| formula | symmetry | case | theory | substitution energy [eV] |
|---|---|---|---|---|
| SiGeC2 | P-4m2, tetragonal | arsenic atom occupying a carbon lattice site (next to 4 Si), site fraction 1/16 | PBEsol | 3.01 |